| Crystal | Symmetry | Case | Method | Remark | Electron affinity [eV] |
|---|---|---|---|---|---|
| HfSe3 | P21/m | sheet, 3 layers | mBEEF | - | 5.04 |
| (010) ordered Ga1.5Al0.5Se0.5Te2.5 surface | Cm | 8.3 Å film | WC | - | 4.03 |
| PtS2 | P63mc | sheet, 2 layers | DFT-LDA | doubtful | 5.01 |
| (010) SnBi2FeO6 surface | P21/c | 9.0 Å film | PBEsol+U | - | 3.57 |
| (010) ordered Cd0.2Zn0.8Se0.8Te0.2 surface | Imm2 | 6.2 Å film | HSE06 hybrid DFT | - | 3.54 |
| HfCu2Se3 | P21/m | sheet, 2 layers | HISS+SOC | - | 4.21 |
| (110) zircon-type VScO4 surface | - | 12.0 Å film | HISS | - | 4.70 |
| (11-20) ordered Mg0.4Cd0.6S0.2Se0.8 surface | R3m | 8.4 Å film | HSE06 hybrid DFT | - | 3.73 |